Crystal & Space group & System & Functional & Result \\
\hline
Y2CuGa & Fm-3m & - & PET-OMAD-S (machine-learned potential) & G_Hill 32.99 GPa; Hill-averaged Young's modulus 84.91 GPa; elastic stiffness c11 98.11 GPa; elastic stiffness c12 50.58 GPa; elastic stiffness c44 41.09 GPa; Poisson's ratio (Voigt–Reuss–Hill average) 0.287 \\
AgPdGa & P-6m2 & - & r2SCAN meta-GGA & E_f -0.31 eV atom⁻¹ \\
AgScSnO4 & I-4 & - & DFT (PBEsol) & lowest zone-center optical phonon frequency (negative if imaginary) 51.00 cm⁻¹; average high-frequency dielectric constant 3.828; n∞ (orientational average) 1.956 \\
CaSnO2 & Pmmn & - & r2SCAN meta-GGA & CBM effective mass 0.41 m₀ \\
BaCd2Sb & P4mm & on the lattice of BaIn2Sb & AM05 & in-plane ρλ product 25.34 10⁻¹⁶ Ω m²; (ρλ)_c 33.60 10⁻¹⁶ Ω m² \\
Ir3Al5 & P2/m & - & MS-PBEl & average volume per atom 15.7 Å^3/atom \\
Al2Ga2P2AsSb & Pmm2 & - & r2SCAN meta-GGA & lowest zone-center optical phonon frequency (negative if imaginary) 74.40 cm⁻¹ \\
Cs2LiAlH6 & P-3m1 & - & PET-MAD-S 1.6 (machine-learned potential) & G_Hill 11.48 GPa; Hill-averaged Young's modulus 28.22 GPa; elastic stiffness c11 34.54 GPa; elastic stiffness c12 13.54 GPa; elastic stiffness c13 -0.03 GPa; elastic stiffness c33 61.03 GPa \\